La1 N2 O1 Ta1 (space group Pbcm), $\mathrm{V_{Ta}}^{0}$, relative to the pure elements, supercell of 40 atoms
functional: r2SCAN+D3(BJ)
defect formation enthalpy ΔH$_f$: 13.97 eV

Ca1 P2 Pd2 (space group P2/m), $\mathrm{V_{Ca}}^{0}$, relative to the pure elements, supercell of 30 atoms
functional: MS1
remark: doubtful: it includes the strain energy of another functional's geometry
defect formation enthalpy ΔH$_f$: 2.80 eV

Ir3B2 (space group Fdd2), neutral He interstitial, 30-atom cell, Ir-rich
functional: DFT-LDA
remark: doubtful: it includes the strain energy of another functional's geometry
defect formation enthalpy ΔH$_f$: 3.38 eV

Bi1 In1 O4 (space group P2/c), $\mathrm{V_{O}}^{0}$ (next to 2 Bi and 1 In), relative to the pure elements, supercell of 24 atoms
functional: DFT (PBEsol)
defect formation enthalpy ΔH$_f$: 1.69 eV

Mg1 O3 Sn2 (space group Pmmn), $\mathrm{V_{Sn}}^{0}$, relative to the pure elements, supercell of 24 atoms
functional: rev-vdW-DF2
remark: doubtful: it includes the strain energy of another functional's geometry
defect formation enthalpy ΔH$_f$: 2.40 eV

Se3 Te1 W2 (space group P-6m2), $\mathrm{Se_{i}}^{0}$, relative to the pure elements, supercell of 48 atoms
functional: r2SCAN+rVV10
remark: doubtful: the cell, or its vacuum, may be too small for this result
defect formation enthalpy ΔH$_f$: 1.45 eV

Al1 Pt1 U1 (space group P-62m), $\mathrm{U_{Pt}}^{0}$ (next to 3 Al and 6 U), relative to the pure elements, supercell of 27 atoms
functional: HSE06 hybrid DFT
remark: doubtful: it includes the strain energy of another functional's geometry
defect formation enthalpy ΔH$_f$: 4.53 eV

Ga2 Rh1 Sc3 (space group P4/mmm), $\mathrm{V_{Ga}}^{0}$, relative to the pure elements, supercell of 24 atoms
functional: DFT (PBEsol)
defect formation enthalpy ΔH$_f$: 1.54 eV

Ga2 La1 Pd1 Rh1 (space group P4/nmm), $\mathrm{V_{Rh}}^{0}$, relative to the pure elements, supercell of 30 atoms
functional: mBEEF
remark: doubtful: it includes the strain energy of another functional's geometry
defect formation enthalpy ΔH$_f$: 1.96 eV

Ba1 Ir1 Zr1 (space group P4/nmm), $\mathrm{Zr_{i}}^{0}$, relative to the pure elements, supercell of 24 atoms
functional: SOGGA
remark: doubtful: it includes the strain energy of another functional's geometry
defect formation enthalpy ΔH$_f$: 2.41 eV

LaRhPF (space group P4/nmm), neutral P-on-Rh antisite, 32-atom cell, from the pure elements
functional: r2SCAN meta-GGA
defect formation enthalpy ΔH$_f$: 2.70 eV

Al4 Au8 Y1 (space group C2/m), $\mathrm{H_{i}}^{0}$, relative to the pure elements, supercell of 26 atoms
functional: DFT-LDA
remark: doubtful: it includes the strain energy of another functional's geometry
defect formation enthalpy ΔH$_f$: 0.29 eV

Al7 As5 Sb2 (space group Cm), $\mathrm{Cu_{i}}^{0}$, relative to the pure elements, supercell of 28 atoms
functional: DFT-LDA
remark: doubtful: it includes the strain energy of another functional's geometry
defect formation enthalpy ΔH$_f$: 1.36 eV

B2 La1 Ni8 Zr1 (space group P6/mmm), $\mathrm{V_{B}}^{0}$, relative to the pure elements, supercell of 36 atoms
functional: HSE06 hybrid DFT
remark: doubtful: it includes the strain energy of another functional's geometry
defect formation enthalpy ΔH$_f$: 1.12 eV

C1 Fe1 Hf1 Ru2 (space group P4/mmm), $\mathrm{V_{Ru}}^{0}$, relative to the pure elements, supercell of 30 atoms
functional: HSE06 hybrid DFT
remark: doubtful: it includes the strain energy of another functional's geometry
defect formation enthalpy ΔH$_f$: -3.06 eV

SrPt5Sb (space group P-1), neutral Sb-on-Pt antisite (site 2 of 5), 42-atom cell, from the pure elements
functional: r2SCAN meta-GGA
defect formation enthalpy ΔH$_f$: 0.85 eV